Crystal; System; Theory; Remark; ⁶⁷Zn C_Q [MHz]
indium zinc oxide (amorphous, 1 In per 5 Zn); "Zn atom (bonded to 4 O; 3.43 Å from the defect) at an O vacancy holding one H (charge +1; as H on metal; the missing O was bonded to 1 In and 3 Zn; nearest metals Zn at 2.0 Å, Zn at 2.2 Å, In at 2.6 Å, Zn at 2.7 Å and Zn at 3.2 Å)"; HSE06 on r2SCAN geometries; "such values missed their lab check; a learned potential made the glass"; -10.9